Simulation summary

oxygen vacancy near the a-Al$_2$O$_3$/a-SiO$_2$ interface, 3.0 Å into the amorphous SiO2 from interface 2, at a site bonded to 2 Si
functional: TASK
remark: one site in one model; shallow levels aren't counted
energetically favored charge state with the Fermi level at the top of the valence band of amorphous Al$_2$O$_3$: 2 e
stable charge state at the CBM of amorphous Al$_2$O$_3$: 0.00 e